[rev-vdW-DF2] the reaction Rh(MeCp)(chd)* + H* → Rh(chd)* + MeCpH* on Rh(211), MeCpH: 1-methylcyclopentadiene, chd: 1,3-cyclohexadiene (remark: this method missed its lab check; an adsorbate's ring lies on the surface, and has nearly left its metal; the saddle is only one stage's, and another may be higher; a lower path, on which other bonds change too, may exist; DFT didn't follow the whole path): activation energy Ea (reference: reactants adsorbed separately) = 1.06 eV
[optB88-vdW//rev-vdW-DF2] step in which adsorbed Al(CH3)2 and adsorbed NiCl2 react to give adsorbed Al(CH3)2Cl and adsorbed NiCl on Al-terminated Ni2Al3(10-11) (remark: the same calculation in rev-vdW-DF2 missed its lab check; the saddle is only one stage's, and another may be higher; DFT didn't follow the whole path): activation energy Ea (reference: reactants adsorbed separately) = 0.08 eV
[rev-vdW-DF2] reaction Ru(CH2CHCH2)2(cod)* + O* → Ru(CH2CHCH2)(cod)* + CH2CHCH2O* on Ru(0001) precovered with 7.5 O per nm², 1.59 nm² cell, cod: 1,5-cyclooctadiene (remark: this method missed its lab check on clean surfaces' barriers; the barrier may be too high, as the path starts above the reactants' lowest state; only an estimate, as no saddle converged): activation energy Ea (reference: reactants adsorbed separately) = 1.69 eV
[rev-vdW-DF2] reaction of adsorbed NH3 with adsorbed oxygen to form adsorbed NH2 and adsorbed OH on Mo/Si-terminated tetragonal MoSi2(110) (remark: this method missed its lab check): activation energy Ea (reference: reactants adsorbed separately) = 1.02 eV
[RPBE//rev-vdW-DF2] reaction Ti(N(CH3)2)4* + H* → Ti(N(CH3)2)3* + HN(CH3)2* on Si/Ti-terminated Ti5Si3(0001) (remark: the program warned about an electronic state; an H atom lies under the surface at this top, so a lower path may exist; a much lower path may exist; only an estimate, as no saddle converged): activation energy Ea (reference: reactants adsorbed separately) = 2.12 eV
[rev-vdW-DF2] surface reaction Ta(CH3)3Cl2(ads) + H(ads) → Ta(CH3)3Cl(ads) + HCl(ads) on N-terminated ε-TaN(10-11) (remark: this method missed its lab check; a much lower path may exist; only an estimate, as no saddle converged; a reactant or product has no intact minimum): activation energy Ea (reference: reactants adsorbed separately) = 2.69 eV
[optB88-vdW//rev-vdW-DF2] the reaction CH3C(CH2)O* + O* → CH3C(CH)O* + OH* on W(110) (remark: the same calculation in rev-vdW-DF2 missed its lab check): activation energy Ea (reference: reactants adsorbed separately) = 1.35 eV
[RPBE//rev-vdW-DF2] reaction TiCp(NH)Cl3* + H* → TiCp(NH)Cl2* + HCl* on N/Ti-terminated TiN(100) (remark: a reactant or product has no intact minimum): activation energy Ea (reference: reactants adsorbed separately) = 1.66 eV
[optB88-vdW//rev-vdW-DF2] surface step NH3* + F* → NH2* + HF* on the Al/Ru-terminated (110) face of RuAl (remark: the same calculation in rev-vdW-DF2 missed its lab check): activation energy Ea (reference: reactants adsorbed separately) = 1.31 eV
[optB88-vdW//rev-vdW-DF2] reaction MoO2(acac)2* + H* → MoO2(acac)* + Hacac* on Mo(110) precovered with 4.6 H per nm², 1.75 nm² cell, Hacac: acetylacetone (enol), acac: acetylacetonate (remark: the same calculation in rev-vdW-DF2 missed its lab check on clean surfaces' barriers; an adsorbed state may be short-lived; the barrier may be too high, as the path starts above the reactants' lowest state; the barrier may be too low, as DFT didn't follow the whole path; a lower path may have been missed; only an estimate, as no saddle converged): activation energy Ea (reference: reactants adsorbed separately) = 2.18 eV
[RPBE//rev-vdW-DF2] the reaction Ir(CH2CHCH2)* + O* → Ir* + CH2CH(CH2)O* on Ir(100) (remark: the saddle is only one stage's, and another may be higher; DFT didn't follow the whole path; an earlier saddle may be higher): activation energy Ea (reference: reactants adsorbed separately) = 1.47 eV
[rev-vdW-DF2] reaction Co(iPr-amd)2* + O* → Co(CH3CH(CH2)NC(CH3)NCH(CH3)CH3)(iPr-amd)* + OH* on Co(0001), iPr-amd: N,N'-diisopropylacetamidinate (remark: this method missed its lab check): activation energy Ea (reference: reactants adsorbed separately) = 1.09 eV